Calculated properties

clean MgO(100), surface Mg atom (bonded to 5 O, and to N of the adsorbate; 0.1 Å above the adsorbate-free surface's top heavy atom; one of 2 alike) beside intact adsorbed SiMe2(NMe2)2, adsorbed at a surface density of 0.71 × 10¹⁴ per cm² by r2SCAN+rVV10 => min. Mg-O bond distance 2.12 angstrom, maximum Mg–O bond length 2.21 angstrom, r(Mg_surf–N_ads) 2.45 angstrom